First-principles data

vdW-DF3-opt2 gives RbIrP (P4/nmm) a theoretical density of 6.09 g/cm^3, a ΔE vs. competing phases of 0 meV per atom and a DOS at E_F of 0.52 per eV per atom.
r2SCAN predicts that AgCsPt (P-6m2) has a theoretical density of 7.62 g/cm^3, a ΔE vs. competing phases of 301 meV per atom and an E_coh of 2.93 eV atom⁻¹.
r2SCAN gives BeF2O2Tl4 (C2) a theoretical density of 8.32 g/cm^3, a ΔE vs. competing phases of 101 meV per atom and an E_coh of 3.79 eV atom⁻¹.
r2SCAN gives Ga2NiSc (Cmcm) a theoretical density of 6.60 g/cm^3, a ΔE vs. competing phases of -44 meV per atom, an E_coh of 4.28 eV atom⁻¹ and a DOS at E_F of 0.37 per eV per atom.